DFT-r2SCAN gives indium-doped α-Ga2O3 (R-3c), 3.12% Ga-site substitution, 1.3×10²¹ cm⁻³ (periodic array of neutral dopants, at the undoped r2SCAN lattice, site symmetry 3) (remark: not checked against measurements) a mean nearest-neighbor distance of In of 2.124 Å, a shortest nearest-neighbor distance of In of 2.049 Å, a longest nearest-neighbor distance of In of 2.200 Å, a displacement of In from the lattice site of 0.08 Å and a mean nearest-neighbor distance of the replaced atom in the undoped host of 1.999 Å.